{"formula": "TiFe", "case": "(110) film, thickness ~8 Å, Os replacing the outermost Fe atoms", "xc": "rev-vdW-DF2", "density of states within about 0.2 eV of the Fermi energy [states/eV per atom]": 0.826}
{"formula": "NiCu5 (110) surface", "sg": "P4/mmm", "case": "3.6 Å thick", "xc": "rSCAN", "density of states within about 0.2 eV of the Fermi energy [states/eV per atom]": 0.710}
{"formula": "Ni2GeSi", "sg": "Pmc2_1", "xc": "DFT-LDA", "density of states within about 0.2 eV of the Fermi energy [states/eV per atom]": 0.307}
{"formula": "MoRe", "sg": "R-3m", "xc": "DFT-LDA", "density of states within about 0.2 eV of the Fermi energy [states/eV per atom]": 0.929, "average Fermi velocity [10⁵ m/s]": 6.301}